Computed values

ωB97X-D3(BJ) predicts that gaseous Zn(NCO)2 (name: bis(isocyanato)zinc) has a distance from central Zn to ligand N of 1.784 Å and a N-Zn-N bond angle of 177 °.